crystal, case, functional, remark, "O 1s binding energy shift without final-state effects, relative to the O average in the defect-free film [eV]", "ΔEB(O 1s, initial state) with respect to the same site in the defect-free cell [eV]"
reduced-density amorphous InGaZnO4 (ρ = 5.53 g cm⁻³), "O atom (bonded to 1 In, 2 Ga and 1 Zn; 3.62 Å from the defect) at interstitial H (charge +1; as a hydroxyl; nearest metals In at 2.6 Å, Ga at 2.6 Å, In at 3.0 Å, Ga at 3.0 Å and Zn at 3.5 Å)", r²SCAN, "not checked against measurements; a learned potential made the glass; includes a lasting rearrangement of the glass; without the cell's charged background, about 0.2 eV higher per unit of positive charge; with the core hole its sign may differ", 0.27, -0.48